crystal & symmetry & case & theory & remark & result \\
\hline
gas-phase reaction Bi(SiMe3)3 → Bi(SiMe3)2 + SiMe3 & - & - & PBE0-D3(BJ) & not checked against measurements & reaction enthalpy for bond cleavage at 298 K 234.3 kJ/mol; ΔS(298 K, 1 bar) for the reaction 203 J/(mol K) \\
Ir(111) surface with a 1/4 ML (2×2) oxygen overlayer in fcc hollow sites & - & surface O atom (bonded to Ir, and to C and Al of the adsorbate; 0.9 Å above the adsorbate-free surface's top heavy atom) beside reacted AlMeCl2 (split into AlCl2 (on Ir and O) and CH3 (on O)), θ = 0.98 nm⁻² & r²SCAN ΔSCF on r²SCAN+rVV10 geometries & its lab check passed, but had no case like this; other products may be lower & oxygen 1s electron binding energy below the Fermi level after calibration against a single experimental peak 531.06 eV \\
HfSi & Pnma & Si vacancy & PBEsol + dilute-defect thermodynamics & not checked against measurements & effective defect formation energy in the stoichiometric compound at low temperature 2.29 eV \\
Mo & Im$\bar{3}$m, cubic & under equibiaxial tensile strain in the (110) plane, relaxed along the normal & PBEsol & - & average biaxial true stress at 0.8% equibiaxial strain 3.57 GPa; average biaxial true stress at 2% equibiaxial strain 8.26 GPa; average biaxial true stress at 4% equibiaxial strain 14.8 GPa; average biaxial true stress at 6% equibiaxial strain 19.7 GPa; average biaxial true stress at 8% equibiaxial strain 22.9 GPa; average biaxial true stress at 9% equibiaxial strain 23.7 GPa \\